r2SCAN gives Sn2Rh7Sr3 (R-3m) an electrons per atom (filled shells, Rh 4d) of 8.5, a band centre from the Fermi level (filled shells, Rh 4d) of -2.18 eV, an electrons per atom (filled shells, Sn 5s) of 1.4, a band centre from the Fermi level (filled shells, Sn 5s) of -8.20 eV, an electrons per atom (filled shells, Sn 5p) of 2.6 and a band centre from the Fermi level (filled shells, Sn 5p) of -3.82 eV. r2SCAN+rVV10 predicts that CsBa2Cl5 (P21/c) has an electrons per atom (filled shells, Cs 5p) of 6.0, a band centre from the valence band top (filled shells, Cs 5p) of -5.85 eV, an electrons per atom (filled shells, Ba 5p) of 6.0, a band centre from the valence band top (filled shells, Ba 5p) of -10.27 eV, an electrons per atom (filled shells, Cl 3p) of 5.8 and a band centre from the valence band top (filled shells, Cl 3p) of -0.87 eV.